DFT results

Calculations on Al(C2H5)3Cl* + Ta(CH3)3Cl* → Ta(C2H5)(CH3)3Cl* + Al(C2H5)2Cl* on Al3Ta(110) (Al termination) with rev-vdW-DF2 (remark: the barrier may be too low, as DFT didn't follow the whole path; a much lower path may exist; an earlier saddle may be higher) yield an Al-C bond length in the transition state (breaking bond) of 3.04 Å, a C–Ta distance in the transition state, forming bond of 2.91 Å, a modulus of the imaginary harmonic frequency of the transition structure on a rigid slab of 86 cm^-1, a total net Bader charge of the adsorbed species in the TS geometry of -2.09 e and a ZPE correction to the forward barrier of 0.07 eV.

With HSE06-D3(BJ)//r²SCAN+rVV10, we obtain for the etch step (*Si)SiF3 + H2O(g) → *SiH + SiF3(OH)(g) (H2O breaking the last Si-Si back bond; once the site has reacted with 2 F2) on (111) surface of silicon with every outermost atom terminated by a single fluorine atom (simulation cell of 1.15 nm²) (remark: not checked against measurements; an adsorbed atom starts beneath the surface; may include the relief of strain in an etched pit; other bonds change too) an E(separated products) − E(separated reactants) of -1.52 eV, an E(adsorbed products) − E(separated reactants) of -1.93 eV and a desorption energy E_des of the volatile product of 0.41 eV.